| crystal | symmetry | functional | result |
|---|---|---|---|
| MoFe$_2$Ni | I-4m2 | r2SCAN | interband ε2 (3 eV) 32; interband ε2 (5 eV) 8.6 |
| Pd$_8$Cu$_2$Bi | C2/m | r2SCAN | interband ε2 (3 eV) 11; interband ε2 (5 eV) 5.9 |
| Ca$_3$Zn$_4$In$_2$ | C2/m | r2SCAN | interband ε2 (0.5 eV) 51; interband ε2 (0.75 eV) 45; interband ε2 (1 eV) 26; interband ε2 (1.25 eV) 21; interband ε2 (1.5 eV) 30; interband ε2 (2 eV) 14 |
| Sc2Zr2Rh3 | R-3m | r2SCAN | interband ε2 (0.5 eV) 27; interband ε2 (0.75 eV) 23; interband ε2 (1 eV) 26; interband ε2 (1.25 eV) 26; interband ε2 (1.5 eV) 25; interband ε2 (2 eV) 18 |
| SrZn$_3$In | I4mm | r2SCAN | interband ε2 (0.5 eV) 48; interband ε2 (0.75 eV) 31; interband ε2 (1 eV) 28; interband ε2 (1.25 eV) 23; interband ε2 (1.5 eV) 18; interband ε2 (2 eV) 19 |
| Ti$_2$RuGe$_2$ | P4/mbm | r2SCAN | interband ε2 (3 eV) 15; interband ε2 (5 eV) 8.9 |
| LaPd8Al4 | I4/mmm | r2SCAN | interband ε2 (3 eV) 12; interband ε2 (5 eV) 5.6 |
| Ca2AgGe | Fm-3m | r2SCAN | interband ε2 (3 eV) 9.0; interband ε2 (5 eV) 3.9 |
| La$_2$RhSe | Cmcm | r2SCAN+rVV10 | interband ε2 (3 eV) 11; interband ε2 (5 eV) 9.8 |
| Y$_3$Mg$_3$AgZn$_2$ | P-62m | r2SCAN | interband ε2 (3 eV) 7.8; interband ε2 (5 eV) 5.9 |
| NiPS | Pmn21 | r2SCAN | interband ε2 (0.5 eV) 50; interband ε2 (0.75 eV) 30; interband ε2 (1 eV) 19; interband ε2 (1.25 eV) 17; interband ε2 (1.5 eV) 13; interband ε2 (2 eV) 9.8 |
| Cu$_2$Zn$_8$Al | C2/m | r2SCAN | interband ε2 (3 eV) 9.6; interband ε2 (5 eV) 3.4 |
| Ba$_3$Pt$_2$Bi$_3$ | Cmcm | r2SCAN+rVV10 | interband ε2 (3 eV) 13; interband ε2 (5 eV) 6.9 |
| LaHfIn$_6$ | P4/mmm | r2SCAN | interband ε2 (3 eV) 12; interband ε2 (5 eV) 8.7 |
| FeAgAl$_2$ | P4/mmm | r2SCAN | interband ε2 (3 eV) 14; interband ε2 (5 eV) 12 |
| Mg2TaAlB8 | P6/mmm | r2SCAN | interband ε2 (3 eV) 6.4; interband ε2 (5 eV) 7.6 |
| Ag$_2$SnAsTe$_4$ | P2/m | r2SCAN+rVV10 | interband ε2 (3 eV) 21; interband ε2 (5 eV) 2.8 |
| ordered Hf$_{0.5}$Zr$_{0.5}$P | P6$_3$mc | r2SCAN | interband ε2 (3 eV) 9.2; interband ε2 (5 eV) 9.8 |
| SrIrAs | P2$_1$3 | r2SCAN | interband ε2 (0.5 eV) 20; interband ε2 (0.75 eV) 21; interband ε2 (1 eV) 26; interband ε2 (1.25 eV) 25; interband ε2 (1.5 eV) 15; interband ε2 (2 eV) 15 |
| Hf$_2$Ru$_5$GeB$_2$ | P4/mbm | r2SCAN | interband ε2 (3 eV) 20; interband ε2 (5 eV) 13 |
| Sc2MgAu6 | C2/m | r2SCAN | interband ε2 (3 eV) 12; interband ε2 (5 eV) 9.8 |
| La$_2$CoCuN | P4/mmm | r2SCAN | interband ε2 (3 eV) 9.3; interband ε2 (5 eV) 6.7 |
| Pd$_5$AuP$_2$ | Immm | r2SCAN | interband ε2 (3 eV) 10; interband ε2 (5 eV) 7.0 |
| Au$_4$InGa$_2$ | R-3m | r2SCAN | interband ε2 (3 eV) 4.4; interband ε2 (5 eV) 3.8 |
| Ni$_3$VTe$_4$ | P-43m | r2SCAN | interband ε2 (0.5 eV) 27; interband ε2 (0.75 eV) 21; interband ε2 (1 eV) 21; interband ε2 (1.25 eV) 16; interband ε2 (1.5 eV) 15; interband ε2 (2 eV) 14 |
| Ti3TaMn2 | P4/mmm | r2SCAN | interband ε2 (3 eV) 23; interband ε2 (5 eV) 12 |
| ThNiAl | P-62m | r2SCAN | interband ε2 (0.5 eV) 60; interband ε2 (0.75 eV) 48; interband ε2 (1 eV) 45; interband ε2 (1.25 eV) 38; interband ε2 (1.5 eV) 38; interband ε2 (2 eV) 25 |
| ordered BaMg$_{0.5}$Zn$_{0.5}$ | P4/mmm | r2SCAN | interband ε2 (0.5 eV) 35; interband ε2 (0.75 eV) 32; interband ε2 (1 eV) 24; interband ε2 (1.25 eV) 12; interband ε2 (1.5 eV) 9.5; interband ε2 (2 eV) 15 |
| Sr$_3$Zn$_8$Ga$_3$ | C2/m | r2SCAN | interband ε2 (0.5 eV) 73; interband ε2 (0.75 eV) 56; interband ε2 (1 eV) 41; interband ε2 (1.25 eV) 38; interband ε2 (1.5 eV) 38; interband ε2 (2 eV) 24 |
| Ba2CuAu6Si | R-3m | r2SCAN | interband ε2 (3 eV) 7.6; interband ε2 (5 eV) 5.3 |
| LaMgIrIn$_3$ | Pmma | r2SCAN | interband ε2 (3 eV) 14; interband ε2 (5 eV) 6.9 |
| Sr$_2$RhPtIn$_4$ | Amm2 | r2SCAN | interband ε2 (3 eV) 11; interband ε2 (5 eV) 4.4 |